Calculated properties

Task: estimate the SevenNet-l3i5 (machine-learned potential) result for the dysprosium copper oxide Dy₂CuO₄ [I4/mmm].
Answer: formation energy -2.70 eV/atom